CoNi3 in P4/mmm, (110) surface, 3.5 Å film; optPBE-vdW; near-Fermi-level density of states (DOS, window half-width ≈ 0.2 eV) 1.531 states/eV per atom; spin polarisation in the vicinity of the Fermi level -77.51 %; largest single-site spin moment (m_max) 1.835 Bohr magnetons
Sc5Ga2Si in Fmmm, orthorhombic, neutral scandium antisite on the gallium site, 32-atom cell, chemical potentials of the pure elements; PET-OMAD-S (machine-learned potential); formation enthalpy 2.73 eV
Ru5CoAl6 in P4/mmm; MS0; near-Fermi-level density of states (DOS, window half-width ≈ 0.4 eV) 0.671 states/eV per atom
Ti2WAl in P4/mmm, tetragonal, neutral aluminum antisite on the tungsten site, 32-atom host supercell; PBEsol+DMFT; largest long-lived d-shell local moment in the paramagnetic state 0.093 Bohr magnetons; largest equal-time local magnetic moment of any d shell 1.624 Bohr magnetons
Sr2ZrPbO6 in R3; SevenNet-l3i5 (machine-learned potential); heat of formation -2.48 eV atom⁻¹
Mo3IrPtAl3 in R3, neutral Ir-on-Al antisite, 32-atom cell; HSE06 hybrid DFT; near-Fermi-level density of states (DOS, window half-width ≈ 0.4 eV) 0.572 states/eV per atom
ZnReF6 in R-3, rhombohedral; r2SCAN meta-GGA (remark: doubtful); hole eff. mass (directional harmonic avg.) 5.346 mₑ
(010)-oriented Ba2CaF6 surface in Immm, orthorhombic, film thickness 5.9 Å; r2SCAN meta-GGA; E_vac − E_CBM 1.90 eV
NbSnTeS2Se in Cm, monoclinic; r²SCAN-L (remark: doubtful: it includes the strain energy of another functional's geometry); energy of mixing ΔE_mix (reference states: NbSnS3Se and NbSnTe3Se, both in space group Pm) 23.23 meV per atom
LaGaAl in P6_3/mmc, hexagonal, lead incorporated on the gallium sublattice, 1 in every 8 substituted; DFT-LDA (remark: doubtful: it includes the strain energy of another functional's geometry); substitution energy 0.31 eV
MoRh4Pt4 in I4/mmm, tetragonal; r²SCAN+SOC (remark: doubtful: it includes the strain energy of another functional's geometry); heat of formation -0.19 eV atom⁻¹
Ag3CuCo2Sn2 in R-3m, rhombohedral, neutral copper antisite on the cobalt site, 32-atom host supercell; HISS; near-Fermi-level density of states (DOS, window half-width ≈ 0.4 eV) 0.208 states/eV per atom; spin polarisation in the vicinity of the Fermi level -12.71 %
Sr2YAgSe4 in P2/m, monoclinic, neutral native selenium interstitial, 32-atom cell, chemical potentials of the pure elements; DFT (PBEsol); formation enthalpy 0.78 eV
Cd4HgS4Se in P1, Bi substituting for S (site 4 of 4), 1 in 12; HSE06 hybrid DFT (remark: doubtful: it includes the strain energy of another functional's geometry); substitution energy 2.59 eV
Mg4STe3 in Pmm2, orthorhombic, phosphorus incorporated on the sulfur sublattice, 1 in every 4 substituted; DD-RSH-CAM (remark: doubtful); computed largest Eg near the Fermi energy 1.603 eV
In2GaP3 in Pmm2, orthorhombic, germanium incorporated on the phosphorus sublattice (site 4 of 4), 1 in every 12 substituted; vdW-DF-C09 (remark: doubtful); computed largest Eg near the Fermi energy 0.213 eV
(110)-oriented Au5Cu4Ge surface in P4/mmm, tetragonal, film thickness 8.8 Å; BEEF-vdW (remark: doubtful: it includes the strain energy of another functional's geometry); surface formation energy 0.84 J m-2
K2HfNbO6 in Fm-3m, cubic, barium incorporated on the potassium sublattice, 1 in every 8 substituted; r2SCAN meta-GGA; near-Fermi-level density of states (DOS, window half-width ≈ 0.4 eV) 0.428 states/eV per atom
YAgZrS4 in Imma, orthorhombic; SCAN; atomic volume 23.5 Å3/atom
Zr3RhGa5 in P31m, trigonal, neutral gallium antisite on the zirconium site, 27-atom cell, chemical potentials of the pure elements; DFT (PBEsol); formation enthalpy 1.99 eV
Ca4Pd2N in I4/mmm, tetragonal; HSE03; computed bandgap energy 0.00 eV
CdHgZn2Se4 in P-42m, tetragonal, neutral selenium-site vacancy, 32-atom host supercell; DFT (PBEsol); mean radial shift ⟨Δr⟩ of the defect's first neighbours (negative if inward) -0.138 Å; maximum host-atom displacement Δr_max 1.217 Å
TiMnFePt in F-43m, neutral Mn vacancy, 32-atom cell; r2SCAN meta-GGA (remark: doubtful); near-Fermi-level density of states (DOS, window half-width ≈ 0.4 eV) 0.623 states/eV per atom; spin polarisation in the vicinity of the Fermi level -16.52 %; total magnetization of the cell 35.77 Bohr magnetons; largest single-site spin moment (m_max) 3.597 Bohr magnetons
Pt2Se3S in P-3m1, trigonal; r²SCAN+D3(BJ); ρ_calc 8.902 g/cm^3; avg. NN distance rNN 2.459 Å; lattice parameter along the a axis 7.357 Å; c 5.247 Å; average distance between S and its 3 nearest neighbours 2.398 Å; average distance between Se and its 3 nearest neighbours 2.510 Å